Computed values

Boltzmann transport with scattering in proportion to the density of states (r2SCAN's bands fitted to HSE06's, with spin-orbit coupling) predicts that chalcopyrite SnZnP2 (temperature: 300, bands: hse06, doping: 20) has a Seebeck coefficient with 10²⁰ electrons per cm³ at 300 K, with scattering in proportion to the density of states of 56 μV/K and a Seebeck coefficient with 10²⁰ holes per cm³ at 300 K, with scattering in proportion to the density of states of 82 μV/K.